Calculated properties

crystal  space group  case  theory  remark  near-Fermi-level density of states (DOS, window half-width ≈ 0.4 eV) [states/eV per atom]
Ti2SiSb3  P-4m2  Cd incorporated on the Sb sublattice (Cd_Sb) (9-fold site), sublattice concentration 1/12  DFT-r2SCAN  doubtful: the average over energy may be far from the value at the Fermi level itself, and can even change the other way  0.434